CsRbSeO4 (C2/m); DFT-r2SCAN; highest Γ-point phonon frequency without LO–TO splitting 858 cm-1; position of the strongest IR band 855 cm-1; IR intensity ratio I_max/ΣI 24 %; integrated molar absorption coefficient of the strongest IR line 493 km/mol per formula unit; summed intensity of all IR-active modes per unit volume 14.33 km/mol per Å³
Ac2Br3ClF2 (P3m1); r2SCAN+rVV10; highest Γ-point phonon frequency without LO–TO splitting 305 cm-1; position of the strongest Raman peak between 120 and 400 cm⁻¹ 136 cm-1; dS/dΩ of the strongest Raman line within 120–400 cm⁻¹ 43.9 10⁻⁹ per cm and steradian; total Raman scattering efficiency in the 120–400 cm⁻¹ range (excluding LO modes) 165.7 10⁻⁹ per cm and steradian; area of the most intense Raman band in the 120–400 cm⁻¹ range as a percentage of the full-spectrum area 21 %
monoclinic Li3InCl6 (C2/m); r2SCAN+rVV10; highest Γ-point phonon frequency without LO–TO splitting 343 cm-1; position of the strongest Raman peak between 120 and 400 cm⁻¹ 276 cm-1; dS/dΩ of the strongest Raman line within 120–400 cm⁻¹ 151.7 10⁻⁹ per cm and steradian; total Raman scattering efficiency in the 120–400 cm⁻¹ range (excluding LO modes) 313.1 10⁻⁹ per cm and steradian; integrated intensity of the strongest Raman peak between 120 and 400 cm⁻¹ relative to the total above 50 cm⁻¹ (LO modes excluded) 47 %
LiWO3(OH) (P-1); DFT-r2SCAN; highest Γ-point phonon frequency without LO–TO splitting 3254 cm-1; position of the strongest Raman peak between 700 and 1400 cm⁻¹ 751 cm-1; dS/dΩ of the strongest Raman line within 700–1400 cm⁻¹ 744.1 10⁻⁹ per cm and steradian; total Raman scattering efficiency in the 700–1400 cm⁻¹ range (excluding LO modes) 1293.1 10⁻⁹ per cm and steradian; area of the most intense Raman band in the 700–1400 cm⁻¹ range as a percentage of the full-spectrum area 31 %
CsGaF3 (P-3m1); DFT-r2SCAN; highest Γ-point phonon frequency without LO–TO splitting 602 cm-1; dS/dΩ of the strongest Raman line within 120–400 cm⁻¹ 34.0 10⁻⁹ per cm and steradian; total Raman scattering efficiency in the 120–400 cm⁻¹ range (excluding LO modes) 99.0 10⁻⁹ per cm and steradian; area of the most intense Raman band in the 120–400 cm⁻¹ range as a percentage of the full-spectrum area 21 %
LaPrC4 (P4/mmm); DFT-r2SCAN; highest Γ-point phonon frequency without LO–TO splitting 1680 cm-1; min. optical phonon freq. 88 cm-1; r.m.s. frequency √⟨ω²⟩ of the vibrational modes 599 cm-1
ZrCoH3 (Cmcm); DFT-r2SCAN; highest Γ-point phonon frequency without LO–TO splitting 1480 cm-1; min. optical phonon freq. 141 cm-1; frequency of H vibrating in phase with its periodic images 1130 cm-1
BiSbF6 (Pm); r2SCAN+rVV10; highest Γ-point phonon frequency without LO–TO splitting 520 cm-1; position of the strongest Raman peak between 120 and 400 cm⁻¹ 399 cm-1; dS/dΩ of the strongest Raman line within 120–400 cm⁻¹ 72.7 10⁻⁹ per cm and steradian; total Raman scattering efficiency in the 120–400 cm⁻¹ range (excluding LO modes) 346.1 10⁻⁹ per cm and steradian; area of the most intense Raman band in the 120–400 cm⁻¹ range as a percentage of the full-spectrum area 11 %
KLiO (Cmce); DFT-r2SCAN; highest Γ-point phonon frequency without LO–TO splitting 664 cm-1
LiSr2CuH6 (P4/mmm); DFT-r2SCAN; highest Γ-point phonon frequency without LO–TO splitting 1167 cm-1
Na3PdC2 (P-31m); DFT-r2SCAN; highest Γ-point phonon frequency without LO–TO splitting 1853 cm-1; min. optical phonon freq. 49 cm-1; r.m.s. frequency √⟨ω²⟩ of the vibrational modes 494 cm-1
LiAs2O3I (P321); r2SCAN+rVV10; highest Γ-point phonon frequency without LO–TO splitting 736 cm-1; position of the strongest Raman peak between 120 and 400 cm⁻¹ 262 cm-1; dS/dΩ of the strongest Raman line within 120–400 cm⁻¹ 2366.9 10⁻⁹ per cm and steradian; total Raman scattering efficiency in the 120–400 cm⁻¹ range (excluding LO modes) 3342.9 10⁻⁹ per cm and steradian; area of the most intense Raman band in the 120–400 cm⁻¹ range as a percentage of the full-spectrum area 52 %
LiGaCl4 (I-4); DFT-r2SCAN; highest Γ-point phonon frequency without LO–TO splitting 367 cm-1; frequency ω of the phonon with the highest Raman intensity 337 cm-1; Raman efficiency of the most intense line above 50 cm⁻¹ 122.6 10⁻⁹ per cm and steradian; total Raman efficiency S_tot for shifts above 50 cm⁻¹ without LO lines 301.0 10⁻⁹ per cm and steradian; contribution of the strongest Raman mode to the total peak area above 50 cm⁻¹ (without longitudinal optical modes) 41 %
β-MgCl2 (P-3m1); r2SCAN+rVV10; highest Γ-point phonon frequency without LO–TO splitting 351 cm-1; position of the strongest Raman peak between 120 and 400 cm⁻¹ 247 cm-1; dS/dΩ of the strongest Raman line within 120–400 cm⁻¹ 98.8 10⁻⁹ per cm and steradian; total Raman scattering efficiency in the 120–400 cm⁻¹ range (excluding LO modes) 105.9 10⁻⁹ per cm and steradian; area of the most intense Raman band in the 120–400 cm⁻¹ range as a percentage of the full-spectrum area 93 %
Na3OI (Pm-3m); r2SCAN+rVV10; highest Γ-point phonon frequency without LO–TO splitting 331 cm-1; position of the strongest IR band 331 cm-1; IR intensity ratio I_max/ΣI 66 %; integrated molar absorption coefficient of the strongest IR line 820 km/mol per formula unit; summed intensity of all IR-active modes per unit volume 12.35 km/mol per Å³
BaS3 (P-42_1m); DFT-r2SCAN; highest Γ-point phonon frequency without LO–TO splitting 468 cm-1; position of the strongest Raman peak between 120 and 400 cm⁻¹ 232 cm-1; dS/dΩ of the strongest Raman line within 120–400 cm⁻¹ 559.0 10⁻⁹ per cm and steradian; total Raman scattering efficiency in the 120–400 cm⁻¹ range (excluding LO modes) 1344.7 10⁻⁹ per cm and steradian; area of the most intense Raman band in the 120–400 cm⁻¹ range as a percentage of the full-spectrum area 18 %
Li2SbO(PO4) (P4/ncc), window: 120 400; DFT-r2SCAN; highest Γ-point phonon frequency without LO–TO splitting 1111 cm-1
Na3IrH6 (P21/c); DFT-r2SCAN; highest Γ-point phonon frequency without LO–TO splitting 2191 cm-1; position of the strongest IR band 1812 cm-1; IR intensity ratio I_max/ΣI 30 %; integrated molar absorption coefficient of the strongest IR line 2606 km/mol per formula unit; summed intensity of all IR-active modes per unit volume 82.05 km/mol per Å³
PbBrCl (Pnma); r2SCAN+rVV10; highest Γ-point phonon frequency without LO–TO splitting 199 cm-1; position of the strongest Raman peak between 120 and 400 cm⁻¹ 154 cm-1; dS/dΩ of the strongest Raman line within 120–400 cm⁻¹ 383.4 10⁻⁹ per cm and steradian; total Raman scattering efficiency in the 120–400 cm⁻¹ range (excluding LO modes) 573.2 10⁻⁹ per cm and steradian; area of the most intense Raman band in the 120–400 cm⁻¹ range as a percentage of the full-spectrum area 24 %
Ge2(BO3)I (P321); r2SCAN+rVV10; highest Γ-point phonon frequency without LO–TO splitting 1213 cm-1; position of the strongest Raman peak between 120 and 400 cm⁻¹ 140 cm-1; dS/dΩ of the strongest Raman line within 120–400 cm⁻¹ 2230.2 10⁻⁹ per cm and steradian; total Raman scattering efficiency in the 120–400 cm⁻¹ range (excluding LO modes) 2989.2 10⁻⁹ per cm and steradian; area of the most intense Raman band in the 120–400 cm⁻¹ range as a percentage of the full-spectrum area 71 %
RbHI2 (I4/mcm); r2SCAN+rVV10; highest Γ-point phonon frequency without LO–TO splitting 774 cm-1; position of the strongest Raman peak between 120 and 400 cm⁻¹ 147 cm-1; dS/dΩ of the strongest Raman line within 120–400 cm⁻¹ 202.6 10⁻⁹ per cm and steradian; total Raman scattering efficiency in the 120–400 cm⁻¹ range (excluding LO modes) 315.5 10⁻⁹ per cm and steradian; area of the most intense Raman band in the 120–400 cm⁻¹ range as a percentage of the full-spectrum area 31 %
LaNiH4 (Cmcm); DFT-r2SCAN; highest Γ-point phonon frequency without LO–TO splitting 1527 cm-1; min. optical phonon freq. -160 cm-1
TlGeCl3 (P2_1/m); r2SCAN+rVV10; highest Γ-point phonon frequency without LO–TO splitting 319 cm-1; dS/dΩ of the strongest Raman line within 120–400 cm⁻¹ 406.1 10⁻⁹ per cm and steradian; total Raman scattering efficiency in the 120–400 cm⁻¹ range (excluding LO modes) 1326.7 10⁻⁹ per cm and steradian; area of the most intense Raman band in the 120–400 cm⁻¹ range as a percentage of the full-spectrum area 23 %
KNaRhH5 (Pmm2); DFT-r2SCAN; highest Γ-point phonon frequency without LO–TO splitting 1882 cm-1
Ag2AlBS4 (P222_1); DFT-r2SCAN; highest Γ-point phonon frequency without LO–TO splitting 661 cm-1; position of the strongest IR band 457 cm-1; IR intensity ratio I_max/ΣI 19 %; integrated molar absorption coefficient of the strongest IR line 628 km/mol per formula unit; summed intensity of all IR-active modes per unit volume 22.28 km/mol per Å³
CaNi2B2N (I4/mmm); DFT-r2SCAN; highest Γ-point phonon frequency without LO–TO splitting 1219 cm-1; min. optical phonon freq. 195 cm-1; r.m.s. frequency √⟨ω²⟩ of the vibrational modes 484 cm-1
SbAsO4 (I4_1/amd); DFT-r2SCAN; highest Γ-point phonon frequency without LO–TO splitting 820 cm-1
Cs2PbF6 (Fm-3m); DFT-r2SCAN; highest Γ-point phonon frequency without LO–TO splitting 504 cm-1; position of the strongest IR band 483 cm-1; IR intensity ratio I_max/ΣI 47 %; integrated molar absorption coefficient of the strongest IR line 525 km/mol per formula unit; summed intensity of all IR-active modes per unit volume 5.70 km/mol per Å³
CsGaSe2-mC16 (C2/c); r2SCAN+rVV10; highest Γ-point phonon frequency without LO–TO splitting 290 cm-1; position of the strongest Raman peak between 120 and 400 cm⁻¹ 206 cm-1; dS/dΩ of the strongest Raman line within 120–400 cm⁻¹ 696.7 10⁻⁹ per cm and steradian; total Raman scattering efficiency in the 120–400 cm⁻¹ range (excluding LO modes) 990.3 10⁻⁹ per cm and steradian; area of the most intense Raman band in the 120–400 cm⁻¹ range as a percentage of the full-spectrum area 43 %
Pd3InH (Pm-3m); DFT-r2SCAN; highest Γ-point phonon frequency without LO–TO splitting 433 cm-1; min. optical phonon freq. 120 cm-1; frequency of H vibrating in phase with its periodic images 431 cm-1
ZrRe2H4 (I4_1/a); DFT-r2SCAN; highest Γ-point phonon frequency without LO–TO splitting 1528 cm-1; min. optical phonon freq. -46 cm-1
Bi2Br3Cl3 (P312); r2SCAN+rVV10; highest Γ-point phonon frequency without LO–TO splitting 245 cm-1; dS/dΩ of the strongest Raman line within 120–400 cm⁻¹ 492.5 10⁻⁹ per cm and steradian; total Raman scattering efficiency in the 120–400 cm⁻¹ range (excluding LO modes) 1369.6 10⁻⁹ per cm and steradian; area of the most intense Raman band in the 120–400 cm⁻¹ range as a percentage of the full-spectrum area 24 %